1. amorphous Si2N2O with 1.7 NH2, 3.4 OH and 3.4 NH per nm², recoil ejection of Si(NH2) from the surface, kick along the outward normal to the group Si(NH2) as a whole, which has 2 Si-O and 1 Si-N bonds to the surface and whose Si lies 2.33 Å below the highest atom, 1.18 nm² cell at 0 K, one trajectory after a recoil of 21.56 eV: r2SCAN molecular dynamics (remark: a learned potential made the glass) kinetic energy of the Si(NH2) along the normal (at 65.23 fs) 2.63 eV, kinetic energy of the Si(NH2) along the normal (at 80.94 fs) 2.20 eV, kinetic energy of the Si(NH2) along the normal (at 97.44 fs) 2.00 eV